{"formula": "Ca2Ni3CuSiGe", "sg": "P3m1, trigonal", "case": "(1,1) superlattice", "xc": "PBEsol", "bulk modulus K [GPa]": 81}
{"formula": "CoVS3", "sg": "P2_1/m, monoclinic", "xc": "MACE-MPA-0 (machine-learned potential)", "bulk modulus K [GPa]": 66}
{"formula": "Mg2Cd2CoCu3", "sg": "P4/mmm, tetragonal", "case": "(2,2) superlattice", "xc": "r2SCAN", "remark": "doubtful", "bulk modulus K [GPa]": 84}
{"formula": "IrRuO4", "sg": "P2_1, monoclinic", "case": "(2,2) superlattice", "xc": "SevenNet-l3i5 (machine-learned potential)", "bulk modulus K [GPa]": 277}
{"formula": "Ti3V3MoFe", "sg": "R-3, rhombohedral", "case": "(2,2) superlattice", "xc": "MACE-MPA-0 (machine-learned potential)", "remark": "doubtful: it relaxed to a cell whose proportions differ from the given one's by over 8%", "bulk modulus K [GPa]": 117}
{"formula": "LaCuZn2Ge", "sg": "Imm2, orthorhombic", "xc": "PET-OMat-S (machine-learned potential)", "bulk modulus K [GPa]": 78}
{"formula": "ScGaNb2O8", "sg": "P2", "case": "1 + 1 superlattice", "xc": "MACE-MPA-0 (machine-learned potential)", "bulk modulus K [GPa]": 167}
{"formula": "Pt2Co3Cu3", "sg": "R-3m, rhombohedral", "case": "(1,1) superlattice", "xc": "MACE-MPA-0 (machine-learned potential)", "bulk modulus K [GPa]": 182}
{"formula": "Ca2Mg4Se3S3", "sg": "P2/m", "case": "1 + 1 superlattice", "xc": "PET-OMat-S+D3(BJ) (machine-learned potential)", "bulk modulus K [GPa]": 66}
{"formula": "3R-WSe2", "sg": "R3m", "xc": "r²SCAN+rVV10", "bulk modulus K [GPa]": 51, "observed": "WSe2 (P63/mmc): bulk modulus = 72 GPa"}
{"formula": "AgAlGaS3Br", "sg": "Cm, monoclinic", "case": "(1,1) superlattice", "xc": "PET-OMAD-S (machine-learned potential)", "bulk modulus K [GPa]": 34}
{"formula": "InGa3N2As2", "sg": "P-4m2, tetragonal", "xc": "PET-OMat-S (machine-learned potential)", "bulk modulus K [GPa]": 88}
{"formula": "HfZrNi2Au2Si4", "sg": "P-4m2, tetragonal", "case": "(1,1) superlattice", "xc": "PBEsol", "bulk modulus K [GPa]": 173}
{"formula": "MgZnC", "sg": "R-3m, rhombohedral", "case": "(2,2) superlattice", "xc": "SevenNet-l3i5 (machine-learned potential)", "bulk modulus K [GPa]": 122}
{"formula": "Zn2Cd2SeTe3", "sg": "R3m, rhombohedral", "case": "(2,2) superlattice", "xc": "PBEsol", "bulk modulus K [GPa]": 48}
{"formula": "Co4Ag2AlSn", "sg": "P4/mmm, tetragonal", "case": "(1,1) superlattice", "xc": "MACE-MPA-0 (machine-learned potential)", "remark": "doubtful: it relaxed to a cell whose proportions differ from the given one's by over 8%", "bulk modulus K [GPa]": 130}
{"formula": "Co3Ni3Pt2", "sg": "Pmmm, orthorhombic", "case": "(1,1) superlattice", "xc": "MACE-MPA-0 (machine-learned potential)", "bulk modulus K [GPa]": 221}
{"formula": "LaYIr2AlGa2", "sg": "Cm, monoclinic", "case": "(1,1) superlattice", "xc": "MACE-MPA-0 (machine-learned potential)", "bulk modulus K [GPa]": 96}
{"formula": "MgAlY6C2", "sg": "P4/mmm, tetragonal", "case": "(1,1) superlattice", "xc": "MACE-MPA-0 (machine-learned potential)", "bulk modulus K [GPa]": 71}
{"formula": "Ti4PdCu", "sg": "Cmmm, orthorhombic", "xc": "MACE-MPA-0 (machine-learned potential)", "bulk modulus K [GPa]": 147}
{"formula": "molybdenum monoarsenide", "sg": "I4_1md, tetragonal", "xc": "PET-MAD-S 1.6 (machine-learned potential)", "bulk modulus K [GPa]": 168}
{"formula": "SrAgBiSe3", "sg": "P2_1/m, monoclinic", "xc": "SevenNet-0+D3(BJ) (machine-learned potential)", "bulk modulus K [GPa]": 40}
{"formula": "VZnAlGa", "sg": "Pmm2, orthorhombic", "case": "(2,2) superlattice", "xc": "PET-OMAD-S (machine-learned potential)", "bulk modulus K [GPa]": 123}
{"formula": "Pd6AlIn", "sg": "Fm-3m, cubic", "case": "(1,1) superlattice", "xc": "PET-OMat-S (machine-learned potential)", "bulk modulus K [GPa]": 144}
{"formula": "Ti6SnGeN2", "sg": "C2/m", "case": "2 + 2 superlattice", "xc": "PBEsol", "bulk modulus K [GPa]": 163}
{"formula": "Yb2PdPtSb2", "sg": "P-4m2, tetragonal", "case": "(1,1) superlattice", "xc": "SevenNet-l3i5 (machine-learned potential)", "bulk modulus K [GPa]": 75}
{"formula": "LaVN2", "sg": "P4/mmm", "xc": "PBEsol", "bulk modulus K [GPa]": 189}
{"formula": "Ir2SnGe", "sg": "P-6m2, hexagonal", "case": "(1,1) superlattice", "xc": "PET-OMat-S (machine-learned potential)", "bulk modulus K [GPa]": 163}
{"formula": "Bi2TaVO8", "sg": "I-4m2, tetragonal", "case": "(1,1) superlattice", "xc": "SevenNet-0 (machine-learned potential)", "bulk modulus K [GPa]": 124}
{"formula": "NbNi", "sg": "P4/mmm, tetragonal", "xc": "SevenNet-l3i5 (machine-learned potential)", "remark": "doubtful: it relaxed to a cell whose proportions differ from the given one's by over 8%", "bulk modulus K [GPa]": 233}
{"formula": "SrMgNiPdSi2", "sg": "P2/m, monoclinic", "case": "(1,1) superlattice", "xc": "SevenNet-0 (machine-learned potential)", "bulk modulus K [GPa]": 79}
{"formula": "Ba8PbGeP2", "sg": "P4/mmm, tetragonal", "case": "(1,1) superlattice", "xc": "PBEsol", "bulk modulus K [GPa]": 26}